{"compound": "Sr2Bi4Sb", "space_group": "Fmmm", "method": "r2SCAN+rVV10", "imaginary part of the interband dielectric function at 0.5 eV": 130, "imaginary part of the interband dielectric function at 0.75 eV": 52, "imaginary part of the interband dielectric function at 1 eV": 34, "imaginary part of the interband dielectric function at 1.25 eV": 24, "imaginary part of the interband dielectric function at 1.5 eV": 16, "imaginary part of the interband dielectric function at 2 eV": 7.1}
{"compound": "LaNi2Ga2", "space_group": "I4/mmm", "method": "r2SCAN meta-GGA", "imaginary part of the interband dielectric function at 3 eV": 8.6, "imaginary part of the interband dielectric function at 5 eV": 7.1}